formula, system, theory, off-centre displacement of the Mg atom at charge +3 [Å]
C-type Dy₂O₃, "magnesium-for-dysprosium substitution, at the 8a Wyckoff position with 6 O nearest neighbours, average distance 2.28 Å", DD-RSH-CAM, 0.49